1. clean Ru(0001), surface Ru atom (bonded to 9 Ru, and to 2 C and Ru of the adsorbate; 0.1 Å above the adsorbate-free surface's top heavy atom) beside intact adsorbed (2,4-dimethylpentadienyl)(ethylcyclopentadienyl)ruthenium, adsorbed at an areal density of 0.99/nm²: r2SCAN+rVV10 (remark: partly dissociated, with a bond stretched by over 18%) shortest bond length Ru-Ru 2.63 Å, longest bond length Ru-Ru 2.85 Å, shortest bond length Ru-C (to the adsorbate) 2.17 Å, longest bond length Ru-C (to the adsorbate) 2.29 Å, bond length Ru-Ru (to the adsorbate) 2.58 Å
2. TaAl3 (tantalum trialuminide) [I4/mmm], D022 structure, in tension along [110], other stresses relaxed: PBEsol true tensile stress (at 15% tensile strain) 23.2 GPa, true tensile stress (at 17.5% tensile strain) 23.8 GPa, true tensile stress (at 20% tensile strain) 23.5 GPa, true tensile stress (at 22.5% tensile strain) 22.0 GPa